Simulation summary

formula & symmetry & case & functional & remark & a$_{iso}$(⁶⁷Zn) [MHz] & axial component (A∥ − A$_{iso}$)/2 of the ⁶⁷Zn hyperfine tensor [MHz] \\
\hline
zinc oxide & - & interstitial nitrogen, charge +1, spin 1, about Cs symmetry, nucleus: Zn with 3 O at 1.92 to 1.93 Å and 1 N at 2.07 Å, 2.07 Å from the atom with the most spin, mean of 2 alike & r²SCAN on HSE06 geometries & the isotropic part lacks core polarization & 1.04 & 3.90 \\
IGZO & P2/m & vacancy on the zinc sublattice adjacent to interstitial hydrogen, Ga and Zn ordered in rows, charge 0, spin 1/2, about C1 symmetry, nucleus: Zn with 4 O at 1.97 to 2.00 Å, 2.0 Å from the atom with the most spin & HSE06 hybrid DFT & this charge is never the stable one; the isotropic part lacks core polarization & -16.1 & -0.93 \\